Calculated properties

DFT (r2SCAN) run on tungsten (No. 229), ordered alloy with Re substituting for 1 of 16 W atoms, W15Re (Pm-3m), neutral cell, [100] uniaxial tension with lateral and shear stresses relaxed finished: length of the most stretched W–W bond at 0% tensile strain = 3.165 Å, length of the most stretched W–W bond at 1% tensile strain = 3.197 Å, length of the most stretched W–W bond at 2.5% tensile strain = 3.245 Å, length of the most stretched W–W bond at 5% tensile strain = 3.327 Å, length of the most stretched W–W bond at 7.5% tensile strain = 3.405 Å, length of the most stretched W–W bond at 10% tensile strain = 3.481 Å